RbLa3In2Te3 (P3m1) | r²SCAN+rVV10 | theoretical density: 5.83 g cm⁻³ | cohesive energy: 4.33 eV atom⁻¹ | N(E_F): 0.26 per eV per atom
V4S5 (C2/m) | r²SCAN | theoretical density: 3.83 g cm⁻³ | decomposition energy ΔE_d (compound minus competing phases): 74 meV/atom | cohesive energy: 4.95 eV atom⁻¹
KZr3O2N2 (R3m) | r²SCAN | theoretical density: 5.82 g cm⁻³ | cohesive energy: 6.36 eV atom⁻¹ | N(E_F): 0.534 per eV per atom
KSc2TiO4 (R-3m), nonmagnetic calculation | r²SCAN | theoretical density: 4.20 g cm⁻³ | cohesive energy: 6.03 eV atom⁻¹ | N(E_F): 0.30 per eV per atom
TiNi4Ga3 (R-3m) | r²SCAN | theoretical density: 8.36 g cm⁻³ | decomposition energy ΔE_d (compound minus competing phases): 39 meV/atom | cohesive energy: 4.42 eV atom⁻¹ | N(E_F): 0.57 per eV per atom
Y2Pd2O7 (Fd-3m) | r²SCAN+rVV10 | theoretical density: 6.45 g cm⁻³ | decomposition energy ΔE_d (compound minus competing phases): -116 meV/atom | cohesive energy: 5.62 eV atom⁻¹
AlF3 (R-3) | r²SCAN | theoretical density: 3.03 g cm⁻³ | decomposition energy ΔE_d (compound minus competing phases): 142 meV/atom | cohesive energy: 5.28 eV atom⁻¹ [experimental value: AlF3 (R-3c): density 3.07 g/cm³ (288 to 298 K), cohesive energy 2067.5 kJ/mol (298 K, enthalpy of atomisation at 298.15 K)]
Li3Pt5 (P-6m2) | r²SCAN+rVV10 | theoretical density: 14.80 g cm⁻³ | cohesive energy: 4.87 eV atom⁻¹ | N(E_F): 0.361 per eV per atom
Ti16N17 (I4/m) | r²SCAN+rVV10 | theoretical density: 5.25 g cm⁻³ | decomposition energy ΔE_d (compound minus competing phases): 8 meV/atom | cohesive energy: 6.84 eV atom⁻¹ | N(E_F): 0.34 per eV per atom
ScZn2 (P6/mmm) | r²SCAN | theoretical density: 5.68 g cm⁻³ | decomposition energy ΔE_d (compound minus competing phases): -32 meV/atom | cohesive energy: 2.72 eV atom⁻¹ | N(E_F): 0.55 per eV per atom
LaNi4Rh (Cmmm) | r²SCAN | theoretical density: 9.00 g cm⁻³ | decomposition energy ΔE_d (compound minus competing phases): 6 meV/atom | cohesive energy: 4.94 eV atom⁻¹ | N(E_F): 0.76 per eV per atom
Y2MgTe4 (R-3m) | r²SCAN+rVV10 | theoretical density: 5.27 g cm⁻³ | decomposition energy ΔE_d (compound minus competing phases): 72 meV/atom | cohesive energy: 4.36 eV atom⁻¹
RaSr2(O2)3 (P-1) | r²SCAN | theoretical density: 5.90 g cm⁻³ | decomposition energy ΔE_d (compound minus competing phases): 19 meV/atom | cohesive energy: 4.49 eV atom⁻¹
HfGe7Se16 (P-4) | r²SCAN+rVV10 | theoretical density: 4.90 g cm⁻³ | decomposition energy ΔE_d (compound minus competing phases): 63 meV/atom | cohesive energy: 3.66 eV atom⁻¹
ordered Zn2Ga0.5Al0.5AsSe2 (C222) | r²SCAN | theoretical density: 4.99 g cm⁻³ | decomposition energy ΔE_d (compound minus competing phases): 39 meV/atom | cohesive energy: 3.06 eV atom⁻¹
Ti4Ni15Sb (P4/m) | r²SCAN | theoretical density: 8.52 g cm⁻³ | decomposition energy ΔE_d (compound minus competing phases): 16 meV/atom | cohesive energy: 4.94 eV atom⁻¹ | N(E_F): 0.29 per eV per atom
GeS2 (P42/nmc) | r²SCAN+D4 | theoretical density: 3.27 g cm⁻³ [experimental value: GeS2 (orthorhombic, Fdd2): density 2.94 g/cm³ (single crystal)]
Zr3Al (Pm-3n) | r²SCAN | theoretical density: 5.86 g cm⁻³ | decomposition energy ΔE_d (compound minus competing phases): 53 meV/atom | cohesive energy: 5.42 eV atom⁻¹ | N(E_F): 0.92 per eV per atom [experimental value: Zr3Al (Pm-3m): density 5.971 g/cm³ (X-ray density)]
AlPaO4 (I41/amd) | r²SCAN | theoretical density: 6.95 g cm⁻³ | decomposition energy ΔE_d (compound minus competing phases): 17 meV/atom | cohesive energy: 7.16 eV atom⁻¹
BiTa6O10(AsO4)5 (P2) | r²SCAN+rVV10 | theoretical density: 6.85 g cm⁻³ | decomposition energy ΔE_d (compound minus competing phases): 69 meV/atom | cohesive energy: 5.82 eV atom⁻¹
Cu5Sb2 (Ibam) | r²SCAN | theoretical density: 8.74 g cm⁻³ | decomposition energy ΔE_d (compound minus competing phases): 93 meV/atom | cohesive energy: 3.41 eV atom⁻¹ | N(E_F): 0.30 per eV per atom
Ir3Sn2Bi2 (P-3m1) | r²SCAN | theoretical density: 13.00 g cm⁻³ | decomposition energy ΔE_d (compound minus competing phases): 91 meV/atom | cohesive energy: 4.68 eV atom⁻¹ | N(E_F): 0.57 per eV per atom
Cs2S6O19 (C2/c), nonmagnetic calculation | r²SCAN+rVV10 | theoretical density: 2.86 g cm⁻³ | cohesive energy: 4.20 eV atom⁻¹
InSiS (R-3m) | optB86b-vdW | theoretical density: 3.94 g cm⁻³ | decomposition energy ΔE_d (compound minus competing phases): 41 meV/atom
LaBiO3 (R3c) | r²SCAN | theoretical density: 7.68 g cm⁻³ | decomposition energy ΔE_d (compound minus competing phases): 83 meV/atom | cohesive energy: 5.40 eV atom⁻¹
W2GaGeSi2 (Aem2) | r²SCAN | theoretical density: 10.99 g cm⁻³ | decomposition energy ΔE_d (compound minus competing phases): 91 meV/atom | cohesive energy: 5.42 eV atom⁻¹ | N(E_F): 0.30 per eV per atom
LiInHfTeSe6 (C2) | r²SCAN+rVV10 | theoretical density: 5.94 g cm⁻³ | cohesive energy: 3.79 eV atom⁻¹
Cs8BaTi2O9 (P-1) | r²SCAN | theoretical density: 4.72 g cm⁻³ | decomposition energy ΔE_d (compound minus competing phases): 46 meV/atom | cohesive energy: 4.35 eV atom⁻¹
AgCu2TaSe4 (Pma2) | r²SCAN | theoretical density: 6.11 g cm⁻³ | decomposition energy ΔE_d (compound minus competing phases): -3 meV/atom | cohesive energy: 4.16 eV atom⁻¹
Ti2BeZn (Fm-3m) | r²SCAN | theoretical density: 5.04 g cm⁻³ | decomposition energy ΔE_d (compound minus competing phases): 74 meV/atom | cohesive energy: 3.81 eV atom⁻¹ | N(E_F): 0.24 per eV per atom
Ba2Bi2O5 (P3121) | r²SCAN+U | theoretical density: 7.67 g cm⁻³
AgAuScInO4 (R3m) | r²SCAN+rVV10 | theoretical density: 7.78 g cm⁻³ | decomposition energy ΔE_d (compound minus competing phases): 29 meV/atom | cohesive energy: 5.02 eV atom⁻¹